{"formula": "rhombohedral intermetallic Mg2PtZn3", "sg": "R-3m", "case": "(10-11) facet, outermost layer Mg, subsurface Zn and, on the other side, outermost layer PtZn2, subsurface Mg", "xc": "r2SCAN", "mean surface energy [J/m²]": 1.28, "mean tensile surface stress averaged over directions [N/m]": 1.3}
{"formula": "Ba2SbTeSe5", "sg": "Cmc21", "case": "(001) surface, ending in half a plane of Se over Se and Sb and, on the other side, ending in half a plane of Se over Te", "xc": "r2SCAN+rVV10", "mean surface energy [J/m²]": 0.44, "mean tensile surface stress averaged over directions [N/m]": 0.5}
{"formula": "orthorhombic MgPd2PtO6 (magnesium palladium platinum oxide)", "sg": "Cmmm", "case": "(1 1 0) facet, outermost layer half a layer of O, subsurface O and MgPd and, on the other side, outermost layer half a layer of O, subsurface O and PdPt", "xc": "r2SCAN", "mean surface energy [J/m²]": 1.99, "mean tensile surface stress averaged over directions [N/m]": 1.6}
{"formula": "triclinic C14H12CdN8S2", "sg": "P-1", "case": "(0 1 1) facet, outermost layer S (out of CS), subsurface C (out of CH), N (out of HN), Cd, HN, CH, H, CS and H and, on the other side, outermost layer H (out of HN), subsurface H (out of CH), H, C (out of CS) and H", "xc": "r2SCAN+rVV10", "mean surface energy [J/m²]": 0.19, "mean tensile surface stress averaged over directions [N/m]": 0.2}
{"formula": "tetragonal SrAuSi3 (strontium gold silicide)", "sg": "I4mm", "case": "(1 0 1) facet, outermost layer half a layer of Sr, subsurface Si", "xc": "r2SCAN", "mean surface energy [J/m²]": 0.93, "mean tensile surface stress averaged over directions [N/m]": 0.6}
{"formula": "rhombohedral YCo12B6 (yttrium cobalt boride)", "sg": "R-3m", "case": "(11-20) facet, outermost layer YCo2B2, subsurface 3 Co and, on the other side, outermost layer 3 Co, subsurface 2 Co", "xc": "r2SCAN", "mean surface energy [J/m²]": 2.64, "mean tensile surface stress averaged over directions [N/m]": 1.3}
{"formula": "orthorhombic BaCu2SnSe4 (barium copper tin selenide)", "sg": "Ama2", "case": "(0 1 0) facet, outermost layer Se, subsurface 2 Ba and, on the other side, outermost layer Se, subsurface Sn", "xc": "r2SCAN+rVV10", "mean surface energy [J/m²]": 0.59, "filled surface states above valence top [eV]": 0.24, "mean tensile surface stress averaged over directions [N/m]": 0.3}
{"formula": "cubic Sr6HfO8 (strontium hafnium oxide)", "sg": "Fm-3m", "case": "(2 1 0) facet, outermost layer Sr2O2 (out of Sr4O2), subsurface O and, on the other side, outermost layer O, subsurface 2 Sr (out of Sr4O2) and O", "xc": "r2SCAN", "mean surface energy [J/m²]": 1.09, "filled surface states above valence top [eV]": 0.90, "empty surface states below conduction bottom [eV]": 0.85, "mean tensile surface stress averaged over directions [N/m]": 0.4}
{"formula": "orthorhombic HfZr3N (hafnium zirconium nitride)", "sg": "Pmn21", "case": "(1 0 0) facet, outermost layer 2 Zr, subsurface HfZrN and, on the other side, outermost layer HfZrN, subsurface 2 Zr", "xc": "r2SCAN", "mean surface energy [J/m²]": 2.09, "mean tensile surface stress averaged over directions [N/m]": 2.1}
{"formula": "hexagonal ErNi4B (erbium nickel boride)", "sg": "P6/mmm", "case": "(10-10) facet, outermost layer Er2Ni2, subsurface NiB and, on the other side, outermost layer NiB, subsurface 4 Ni", "xc": "r2SCAN", "mean surface energy [J/m²]": 2.23, "mean tensile surface stress averaged over directions [N/m]": 1.5}
{"formula": "tetragonal UFe2Si2 (uranium iron silicide)", "sg": "I4/mmm", "case": "(1 0 1) facet, outermost layer Fe, subsurface Si and, on the other side, outermost layer U, subsurface Fe", "xc": "r2SCAN", "mean surface energy [J/m²]": 1.97, "mean tensile surface stress averaged over directions [N/m]": -0.6}
{"formula": "tetragonal intermetallic Sr2MgZn4Sn3", "sg": "P-4m2", "case": "(0 0 1) facet, outermost layer half a layer of Sr, subsurface Sn and, on the other side, outermost layer half a layer of Sr, subsurface Zn", "xc": "r2SCAN", "mean surface energy [J/m²]": 0.93, "mean tensile surface stress averaged over directions [N/m]": 0.4}